Calculated properties

PBEsol gives Ga2InLuO6 (R3, rhombohedral) a formation enthalpy of -2.3 eV/atom.

vdW-DF-C09 predicts that CFeO2Sr (P4/mmm, tetragonal) has a formation enthalpy of -1.1 eV/atom.

revPBE predicts that Be3O4V (Pm-3m, cubic) has a formation enthalpy of -1.7 eV/atom.

SevenNet-0 (machine-learned potential) gives BiLiTe2 (R-3m, rhombohedral) a formation enthalpy of -0.6 eV/atom.

LDA predicts that ordered Ga0.5In0.5Bi (P3m1, trigonal) has a formation enthalpy of 0.1 eV/atom.

vdW-DF predicts that BiHNNa (R3m, rhombohedral) has a formation enthalpy of 0.1 eV/atom.

MACE-MPA-0 (machine-learned potential) predicts that Sn3Te2 (P21/m) has a formation enthalpy of -0.1 eV/atom.

r2SCAN gives Ag3Al3Cu4 (P3m1, trigonal) a formation enthalpy of 0.0 eV/atom.

LDA gives WVS2Se2 (P3m1) (remark: doubtful: it includes the strain energy of another functional's geometry) a formation enthalpy of -0.9 eV/atom.

MACE-MPA-0 (machine-learned potential) gives Al2COs6 (P4/mmm, tetragonal) a formation enthalpy of 0.3 eV/atom.

LAK predicts that Sr2BiNbO6 (P4/mmm) (remark: doubtful: it includes the strain energy of another functional's geometry) has a formation enthalpy of -2.5 eV/atom.

PBEsol predicts that Ni2OTe (P4/mmm, tetragonal) (remark: not the ground state) has a formation enthalpy of 0.3 eV/atom.

PBEsol gives Li2NbO6Sb (R-3, rhombohedral) a formation enthalpy of -2.2 eV/atom.

PBEsol predicts that Pb3SeTe2 (P-3m1, trigonal) (remark: doubtful: it includes the strain energy of another functional's geometry) has a formation enthalpy of -0.4 eV/atom.

revPBE gives CaZrPd2Pb (Cmmm) (remark: doubtful: it includes the strain energy of another functional's geometry) a formation enthalpy of -0.5 eV/atom.

WC gives Ba2CrSi2O8 (P4bm) (remark: doubtful: it includes the strain energy of another functional's geometry) a formation enthalpy of -2.8 eV/atom.